crystal & space group & case & method & remark & result \\
\hline
AuIn2Sn & I-4m2 & - & DFT (PBEsol) & - & ab-plane ρ × λ 8.208 10⁻¹⁶ Ω m²; c-axis resistivity scaling figure of merit (ρ_0λ) 8.521 10⁻¹⁶ Ω m² \\
ordered In0.75Ga0.25Se0.5S0.5 & No. 8 & pressurized to 1.5 GPa & PET-OMAD-S+D3(BJ) (machine-learned potential) & doubtful: it relaxed to a cell whose proportions differ from the given one's by over 8% & lowest optical phonon frequency at Γ (imaginary shown as negative) 48.46 cm-1 \\
Zn2SSe & P-4m2 & +2.4% biaxial strain in the (001) plane & DFT (r2SCAN) & - & volume 21.5 A^3/atom \\
In3O4I & No. 123 & - & optB88-vdW & - & calculated bandgap energy 0.00 eV \\
hafnium oxide & No. 137 & under biaxial strain of -1.2% in the (100) plane & rev-vdW-DF2 & - & strain energy E_s 3.556 meV per atom; ⟨σ_∥⟩ (tension positive) -3.900 GPa \\
Al7P2As3Sb2 & No. 160 & under biaxial strain of +1.5% in the (10-10) plane & DFT (PBEsol) & without LO-TO splitting & ω_max(Γ) 427 cm-1 \\
ordered Rb0.5Li0.5TaO3 & No. 25 & - & DFT (LDA) & doubtful: it includes the strain energy of another functional's geometry & E_form -2.99 eV/atom \\
RbAuH3 & No. 139 & - & DFT (PBEsol) & - & CBM effective mass 0.29 m_e \\
ordered Sn0.6Si0.3Ge0.1 & No. 160 & pressurized to 4.5 GPa & DFT (PBEsol) & - & lowest optical phonon frequency at Γ (imaginary shown as negative) 23.51 cm-1 \\
PtFe2Pd & P4/mmm & - & DFT (PBEsol) & - & total magnetic moment per atom 1.61 μB per atom \\
TiVC & No. 166 & - & SevenNet-0 (machine-learned potential) & - & volume 12.2 A^3/atom \\
Ba4YLu3O10 & No. 5 & - & r²SCAN+D3(BJ)-ATM & - & E_form -3.41 eV/atom \\